DFT results

At the PBE level, Cl₂F₄K₂Re [P4/mmm, No. 123] (P = 3 GPa) shows a change in volume of -14.70 %.
According to PET-MAD-S 1.6 (machine-learned potential), SnGe9 [Imm2] has a volume of 24.2 Å³ per atom.
According to r²SCAN, ordered Ge₀.₅Si₀.₅O₂ [Cmmm, No. 65] (strained +1.5% in shear between [001] and [010]) (remark: without LO-TO splitting) has a highest zone-center phonon frequency of 906 cm⁻¹.
According to r2SCAN+D3(BJ), ilmenite-type LiNbO3 [R-3] (+1.2% biaxial strain in the (0001) plane) has a calculated smallest direct gap of 4.390 eV. In the lab, unstrained LiNbO3 (R3c) shows a smallest direct gap of 4.0 eV (single crystal, 298 K, direct transition).